Calculated properties

## AlNbO4 (aluminum niobate) in C2/c, (010) facet, t_film = 15.1 Å
DFT-HSE06 results
surface energy: 1.55 J/m2

## Al5ScN6 in P31m, (10-10) facet, t_film = 14.3 Å
DFT (LDA) results
ionization potential: 6.15 eV

## AlCu2Co in R3m, (11-20) facet, t_film = 3.9 Å
DFT-HSE06 results
magnetic moment: 0.47 μB/atom

## CuSrAsF in P4/nmm
DFT-PBEsol results
volume: 17.6 Å³/atom

## Cd3Mg2Te5 in I-4m2, (100) facet, t_film = 4.6 Å
DFT-r2SCAN results
electron affinity: 3.21 eV

## Ga2Pd5Ba in Immm
DFT-r2SCAN results
lattice constant a: 4.036 Å
lattice constant b: 7.105 Å
lattice constant c: 10.34 Å

## YHf5N6 in C2/m
r²SCAN+SOC results
density of states within about 0.4 eV of the Fermi level: 0.266 states/eV per atom

## BaTiO3 (barium titanate) in C2221, substitutional Rb on the Ba site (site 2 of 2), 1 out of 6
r²SCANh results
remark: doubtful
theoretical widest gap near the Fermi level: 1.662 eV
measured: undoped BaTiO3 (tetragonal, P4mm): band gap 3.2 eV (approximate)

## CaP3 (calcium triphosphide) in C2/m, (110) facet, t_film = 10.6 Å
HSE12s results
remark: doubtful: it includes the strain energy of another functional's geometry
surface energy: 0.98 J/m2

## Zn2PbCs2S4 in C2/m, (010) facet, t_film = 8.1 Å
DFT-r2SCAN results
surface energy: 0.32 J/m2

## CuAgYLa in F-43m
DFT-PBEsol results
lowest optical phonon at the zone centre (negative if imaginary): 60.79 cm⁻¹

## Mg4Sr in I4/m, (110) facet, t_film = 15.2 Å
HISS results
remark: doubtful: it includes the strain energy of another functional's geometry
surface energy: 0.65 J/m2

## In2AuPd in P4/mmm, substitutional Pt on the Pd site, 1 out of 8
DFT-HSE06 results
substitution energy: 0.28 eV

## Ga2AlSb3 in Pmm2, Cd substituting for Ga (site 2 of 3), 1 in 8
DFT-HSE06 results
theoretical widest gap near the Fermi level: 0.640 eV
theoretical gap between filled and empty levels: 0.000 eV

## SnPbS2 in P3m1, neutral Pb-site vacancy, relative to the pure elements, supercell of 36 atoms
PET-MAD-S 1.6 (machine-learned potential) results
remark: doubtful: it includes the strain energy of another functional's geometry
formation energy: 1.45 eV

## Cd5STe4 in Cm, substitutional In on the Cd site (site 1 of 5), 1 out of 15
DFT-r2SCAN results
lattice constant a: 7.916 Å
lattice constant b: 4.569 Å
lattice constant c: 18.80 Å
mean distance from the doped site to its 4 nearest neighbours: 2.796 Å
change in volume per atom: 1.267 %

## Cu2Rb3CsAs2 in Pm, neutral Cs-on-Rb antisite defect (next to 4 As, 2 Cs, 4 Cu and 4 Rb), 32-atom host supercell
DFT (LDA) results
theoretical widest gap near the Fermi level: 0.722 eV
theoretical gap between filled and empty levels: 0.722 eV

## WC-type ZrSe in P-6m2, neutral Se-on-Zr antisite defect, 54-atom simulation cell, Se-rich chemical potentials
r²SCAN+rVV10 results
formation energy: 1.37 eV

## PdCa2H4 in I4/mmm, (100) facet, t_film = 3.5 Å
MGGAC results
theoretical band gap: 1.49 eV

## VTi3C2Sb2 in P3m1, (11-20) facet, t_film = 4.8 Å
DFT-r2SCAN results
work function: 4.15 eV

## Al3PtY4 in Pmm2
DFT-r2SCAN results
density of states within about 0.4 eV of the Fermi level: 0.765 states/eV per atom

## Bi2RbCsS4 in C2
DFT-PBEsol results
formation energy: -0.74 eV/atom

## B2 CuPd, substitutional Ga on the Cu site, 12.5% Ga-doped
WC results
density of states within about 0.4 eV of the Fermi level: 0.486 states/eV per atom

## Pt9TaHf2 in P4/mmm, neutral Hf-site vacancy, relative to the pure elements, supercell of 24 atoms
DFT-PBEsol results
formation energy: 3.24 eV

## GeTiSe3 in R-3, free-standing 2D crystal, 2-layer stack
rVV10 results
electron affinity: 5.12 eV

## Zn5NiPd in P4/mmm, substitutional Pt on the Ni site, 1 out of 4
DFT-PBEsol results
density of states within about 0.4 eV of the Fermi level: 0.332 states/eV per atom

## SnZrSSe3 in Pm
r²SCAN+D3(BJ) results
volume: 25.4 Å³/atom

## AlY3Se2 in Immm
DFT (LDA) results
volume: 23.3 Å³/atom

## GeSi2 in Fmmm, Ga substituting for Ge (next to 2 Ge and 2 Si), 1 in 12
PET-MAD-S 1.6 (machine-learned potential) results
substitution energy: 0.12 eV

## CoSrAsO6 in P312
DFT-PBEsol results
theoretical band gap: 0.00 eV

## Au2RhNb2 in Immm, (110) facet, t_film = 9.3 Å
rVV10 results
density of states within about 0.2 eV of the Fermi level: 0.855 states/eV per atom

## BaAl2O4 in P6322
LAK results
remark: doubtful: it includes the strain energy of another functional's geometry
formation energy: -3.40 eV/atom
measured: BaAl2O4 (hexagonal, P63): formation enthalpy -2324.2 kJ/mol (298 K)